Calculated properties

Q: What does GGA-PBEsol give for CoPt2 (I4/mmm, no. 139)?
A: The net magnetic moment is 0.9 μB/atom.

Q: What does PET-MAD-S 1.6 (machine-learned potential) give for HfZrTi2Ge8 (Pmm2, no. 25) (1 + 1 superlattice)?
A: The formation energy is -0.5 eV/atom.

Task: estimate the GGA-PBEsol result for copper germanium sulfide (Imm2, no. 44).
Answer: density of states within about 0.4 eV of the Fermi level 0.136 states/eV per atom

Q: What does r2SCAN meta-GGA give for AgPtCu2 (P2/m) (3 + 3 superlattice)?
A: The mean distance from Pt to its 12 nearest neighbours is 2.703 Å and the mean distance from Ag to its 12 nearest neighbours is 2.723 Å.

Q: What does rev-vdW-DF2 give for a sheet of WSTe?
A: The computed smallest direct gap is 1.603 eV.

Task: estimate the HSE06+D3(BJ) result for an ultrathin sheet of InSb2Te4.
Answer: computed band gap 0.0 eV

Task: estimate the GGA-PBEsol result for InSnCu2 (P-6m2, no. 187) (1 + 1 superlattice).
Answer: density of states within about 0.4 eV of the Fermi level 0.343 states/eV per atom, shear modulus (Hill average) 33.55 GPa, Young's modulus (Hill average) 89.72 GPa, highest zone-centre vibration of the computed cell 229.1 cm⁻¹, Poisson's ratio (Hill average) 0.337 and longitudinal speed of sound in a polycrystal 4.067 km/s

Q: What does GGA-PBEsol give for Mo2RuPtSi2 (Pmc21, no. 26) (1 + 1 superlattice)?
A: The volume is 14 Å³/atom.